Simulation summary

At the DD-RSH-CAM level, Sc_In in InAl3P4 in P-43m, no. 215 (an ordered alloy) shows a r_min(Sc–P), charge state q = 0 of 2.51 Å and a Sc off-site displacement, q = 0 of 0.01 Å.